Q: What does DFT (r2SCAN) give for Nb6TiCs2O18 in P-3m1, No. 164?
A: The size of the Ti NMR quadrupolar coupling CQ is 0.986 MHz, the max. NQR freq. (Ti) is 0.211 MHz, the Vzz at the Nb nucleus is -2.64 ×10²¹ V/m², the EFG asymmetry parameter η at the Nb site is 0.39, the size of the Nb NMR quadrupolar coupling CQ is 20.5 MHz and the max. NQR freq. (Nb) is 3.37 MHz.

Q: What does r2SCAN+rVV10 shifted to the HSE06 gap give for GdNa3I6 in C2, No. 5?
A: The energy at which direct absorption first reaches 1 per micrometre is 4.22 eV, the calculated offset of the absorption onset above the band gap is 0.23 eV, the energy at which direct absorption first reaches 10 per micrometre is 5.14 eV, the α at 589 nm (direct transitions only) is 0.00 per μm and the ideal solar cell efficiency for a 0.5 μm thick absorber with direct absorption only is 0.0 %.

Q: What does r2SCAN+U+rVV10 give for Co3NiO8 in R-3m, No. 166?
A: The size of the Co NMR quadrupolar coupling CQ is 137 MHz and the max. NQR freq. (Co) is 29.3 MHz.

Q: What does DFT (r2SCAN) give for Sc3Fe2RhGe3 in Amm2?
A: The D_calc is 6.44 g/cm³.